Simulation summary

crystal & symmetry & case & method & remark & surface energy [J/m²] \\
\hline
Nb$_{2}$CuSi$_{2}$(201) & P4/mbm, tetragonal & - & r2SCAN & - & 1.76 \\
ZnInGeAs3 & C2221 & (130) surface & r2SCAN & - & 0.62 \\
SrAl$_{2}$Te$_{4}$(210) & P4/nbm, tetragonal & - & r2SCAN+rVV10 & - & 0.43 \\
Ti$_{2}$Be$_{3}$Zn(10$\bar{1}$3) & P6$_{3}$/mmc, hexagonal & - & r2SCAN & - & 2.28 \\
HP3-SiS$_{2}$(112) & - & - & r2SCAN+rVV10 & - & 0.80 \\
Pb$_{4}$TiO$_{6}$(110) & Cc, monoclinic & - & r2SCAN & - & 0.32 \\
Ti$_{3}$WMo$_{2}$B$_{4}$(001) & Amm2, orthorhombic & - & r2SCAN & - & 3.39 \\
Ti$_{2}$NbSi(100) & P4$_{2}$/n, tetragonal & - & r2SCAN & - & 2.38 \\
Zr5Sb3S & P63/mcm & (0001) surface & PBEsol & - & 1.35 \\
Ta$_{4}$MoFe(102) & P4/mmm, tetragonal & - & r2SCAN & - & 2.96 \\
BaAg$_{4}$(103) & C2/m, monoclinic & - & r2SCAN & - & 0.69 \\
Cu2InSe2S & C2/m & (001) surface & r2SCAN & - & 0.27 \\
L12 FePd$_{3}$(221) & - & - & r2SCAN & - & 1.80 \\
BiAsSe$_{3}$(0001) & R3m, rhombohedral & - & r2SCAN+D4 & - & 0.14 \\
Rh$_{3}$Ir(111) & Pm$\bar{3}$m, cubic & - & r2SCAN & - & 2.33 \\
TaTeS(001) & P2/m, monoclinic & - & vdW-DF3-opt2 & - & 0.22 \\
Mo6Fe3NiN2 & P21 & (011) surface & r2SCAN & - & 2.70 \\
Mo$_{2}$N(20$\bar{2}$3) & P6$_{3}$/mmc, hexagonal & - & r2SCAN & - & 3.01 \\
Li2ZnSnSe4 & Pc & (100) surface & r2SCAN & - & 0.41 \\
Y6Ir5 & Immm & (001) surface & r2SCAN & - & 1.26 \\
NaYO$_{2}$(10$\bar{1}$7) & R$\bar{3}$m, rhombohedral & - & r2SCAN & - & 0.90 \\
Hf$_{2}$Be$_{2}$In(210) & P4/mbm, tetragonal & - & r2SCAN & - & 2.17 \\
Zr$_{6}$Cu$_{7}$Zn$_{16}$(100) & Fm$\bar{3}$m, cubic & - & r2SCAN & - & 1.68 \\
LiMgPdSb(110) & F$\bar{4}$3m, cubic & - & r2SCAN+rVV10 & - & 0.59 \\
P4Se4 & P21/c & (11-1) surface & r2SCAN+rVV10 & - & 0.18 \\
Mg2CdZn2Se5 & Imm2 & (100) surface & r2SCAN & - & 0.45 \\
Mg$_{2}$Si$_{5}$N$_{8}$(010) & P2$_{1}$, monoclinic & - & r2SCAN & perhaps lowered by a distortion & 2.06 \\
Mn$_{3}$Ga$_{2}$Al$_{2}$(20$\bar{3}$) & C2/m, monoclinic & - & r2SCAN & - & 1.37 \\
Cs3(SH)S & P21/c & (130) surface & r2SCAN+rVV10 & perhaps lowered by a distortion & 0.20 \\
ordered In$_{0.25}$Al$_{0.75}$As(211) & P$\bar{4}$3m, cubic & - & r2SCAN+rVV10 & - & 1.15 \\
Sc3SbTe2 & Immm & (103) surface & r2SCAN+rVV10 & - & 0.59 \\
BiInTa2O8 & P-1 & (10-1) surface & r2SCAN & - & 0.91 \\